Computed values

At the DD-PBE0 on HSE06 geometries level, a N monovacancy paired with Hf replacing Al (VN–HfAl) in AlN (aluminium nitride) (charge 0, spin 1, about Cs symmetry, nucleus: Hf with 4 N at 2.07 to 2.90 Å, part of the defect and with the most spin) shows a net spin on the atom (in its Voronoi cell) of 0.679 electrons.

At the HSE06-D3(BJ)//r2SCAN+rVV10 with a CCSD(T) cluster correction level, the etch step (*C)3CH + HF(g) → (*C)3CF + H2(g) (HF replacing H) on 1 ML H on diamond(111), i.e. one H atom per top-layer C atom (0.88 nm² slab model) (remark: not checked against measurements) shows an adsorption energy before reaction (negative if bound) of -0.09 eV, a reaction energy (from the separated reactants to the separated products) of 0.81 eV, a reaction energy (from the separated reactants to the adsorbed products, before desorption) of 0.76 eV and a desorption energy of the gaseous product of 0.06 eV.